Calculated properties

Calculations on H2O adsorbed on a full inhibitor layer of trimethoxy(propyl)silane (bound by Si(nPr)(OMe)3 + H* → SiC5H13O2* + CH4O; 2.8 per nm²) on amorphous SiO$_2$ surface with an OH density of 4.1 nm⁻² (supercell area of 1.45 nm²) with transition-state theory on ωB97M-V//r2SCAN+rVV10 (remark: r2SCAN+rVV10 missed its lab check on layers' densities and losses; one patch of a glass that a learned potential made; the slab has a lower form) yield a Arrhenius activation energy of molecular desorption (250 °C) of 0.30 eV, a log10 of the rate constant of molecular desorption in s⁻¹ (150 °C) of 12.3 and a log10 of the rate constant of molecular desorption in s⁻¹ (250 °C) of 13.0.

Calculations on tetrakis(dimethylamido)hafnium adsorbed on a full inhibitor layer of benzaldehyde (bound by benzaldehyde → C7H5O* + ½ H2; 2.0 per nm²), less one molecule per cell, on pristine W(110) (supercell area of 1.48 nm²) with transition-state theory on rev-vdW-DF2//r2SCAN+rVV10 (remark: not checked against measurements; with estimated vibrations) yield a Arrhenius activation energy of molecular desorption (250 °C) of 1.99 eV, a log10 of the rate constant of molecular desorption in s⁻¹ (150 °C) of -0.1, a log10 of the rate constant of molecular desorption in s⁻¹ (250 °C) of 4.5 and a log10 of the rate constant of molecular desorption in s⁻¹ (350 °C) of 7.5.

Calculations on MoCl5 adsorbed on a full inhibitor layer of ethanethiol (bound by EtSH + OH* → C2H5S* + H2O; 4.5 per nm²), less one molecule per cell, on amorphous Al$_2$O$_3$ surface with an OH density of 7.2 nm⁻² (supercell area of 1.11 nm²) with transition-state theory on r2SCAN+rVV10 (remark: not checked against measurements; one patch of a glass that a learned potential made; the slab has a lower form; with estimated vibrations) yield a Arrhenius activation energy of molecular desorption (400 °C) of 1.49 eV, a log10 of the prefactor of molecular desorption in s⁻¹ (400 °C) of 18.7, a log10 of the rate constant of molecular desorption in s⁻¹ (250 °C) of 4.4, a log10 of the rate constant of molecular desorption in s⁻¹ (400 °C) of 7.6 and a log10 of the rate constant of molecular desorption in s⁻¹ (550 °C) of 9.6.

Calculations on HfCl4 adsorbed on a full inhibitor layer of trichloro(propyl)silane (bound by Si(nPr)Cl3 + H* → SiC3H7Cl2* + HCl; 2.6 per nm²) on non-crystalline Si$_3$N$_4$ with 4.3 surface NH$_2$ and 4.3 surface NH per square nanometer (supercell area of 1.16 nm²) with transition-state theory on HSE06-D3(BJ)//r2SCAN+rVV10 (remark: not checked against measurements; one patch of a glass that a learned potential made; the slab has a lower form; with estimated vibrations) yield a Arrhenius activation energy of molecular desorption (250 °C) of 0.77 eV, a log10 of the rate constant of molecular desorption in s⁻¹ (150 °C) of 9.7, a log10 of the rate constant of molecular desorption in s⁻¹ (250 °C) of 11.4 and a log10 of the rate constant of molecular desorption in s⁻¹ (350 °C) of 12.6.

With transition-state theory on r2SCAN+rVV10, we obtain for bis(ethylbenzene)molybdenum adsorbed on pristine Mo(110) (supercell area of 1.12 nm²) (remark: a structure isn't fully relaxed; crowded by its periodic images; the adsorbed molecule has a nearly broken bond) a Arrhenius activation energy of molecular desorption (250 °C) of 4.24 eV, a log10 of the prefactor of molecular desorption in s⁻¹ (250 °C) of 20.0, a log10 of the rate constant of molecular desorption in s⁻¹ (150 °C) of -30.6, a log10 of the rate constant of molecular desorption in s⁻¹ (250 °C) of -20.9, a log10 of the rate constant of molecular desorption in s⁻¹ (350 °C) of -14.4 and a log10 of the rate constant of molecular desorption in s⁻¹ (450 °C) of -9.7.

Calculations on RuO4 adsorbed on clean a-HfO$_2$ surface (supercell area of 1.19 nm²) with transition-state theory on optB88-vdW//r2SCAN+rVV10 (remark: not checked against measurements; one patch of a glass that a learned potential made) yield a Arrhenius activation energy of molecular desorption (250 °C) of 1.23 eV, a log10 of the rate constant of molecular desorption in s⁻¹ (150 °C) of 2.5, a log10 of the rate constant of molecular desorption in s⁻¹ (250 °C) of 5.3, a log10 of the rate constant of molecular desorption in s⁻¹ (350 °C) of 7.2 and a log10 of the rate constant of molecular desorption in s⁻¹ (450 °C) of 8.5.

With transition-state theory on optB88-vdW//r2SCAN+rVV10, we obtain for bis(cyclopentadienyl)dihydridomolybdenum adsorbed on TiN(111) surface with a full O monolayer at bulk-continuation N sites, one in three O present as O-H (supercell area of 0.93 nm²) (remark: not checked against measurements) a Arrhenius activation energy of molecular desorption (250 °C) of 1.05 eV, a log10 of the rate constant of molecular desorption in s⁻¹ (150 °C) of 5.0, a log10 of the rate constant of molecular desorption in s⁻¹ (250 °C) of 7.4, a log10 of the rate constant of molecular desorption in s⁻¹ (350 °C) of 9.0 and a log10 of the rate constant of molecular desorption in s⁻¹ (450 °C) of 10.1.

With transition-state theory on optB88-vdW//r2SCAN+rVV10, we obtain for methoxo(methyl)bis(methylcyclopentadienyl)hafnium adsorbed on a full inhibitor layer of 3-hexyne (bound by hexyne → C6H9* + ½ H2; 3.2 per nm²) on pristine Ru(0001) (supercell area of 1.57 nm²) (remark: not checked against measurements; with estimated vibrations) a Arrhenius activation energy of molecular desorption (250 °C) of 0.82 eV, a log10 of the rate constant of molecular desorption in s⁻¹ (150 °C) of 8.9, a log10 of the rate constant of molecular desorption in s⁻¹ (250 °C) of 10.8 and a log10 of the rate constant of molecular desorption in s⁻¹ (350 °C) of 12.1.

Calculations on HfCl4 adsorbed on a full inhibitor layer of diethyl sulfide (bound by Et2S → C4H9S* + ½ H2; 2.7 per nm²) on pristine Cu(111) (supercell area of 1.48 nm²) with transition-state theory on optB88-vdW//r2SCAN+rVV10 (remark: not checked against measurements; the inhibitors move aside, over an unknown barrier; with estimated vibrations) yield a Arrhenius activation energy of molecular desorption (250 °C) of 0.78 eV, a log10 of the rate constant of molecular desorption in s⁻¹ (150 °C) of 7.5, a log10 of the rate constant of molecular desorption in s⁻¹ (250 °C) of 9.3 and a log10 of the rate constant of molecular desorption in s⁻¹ (350 °C) of 10.5.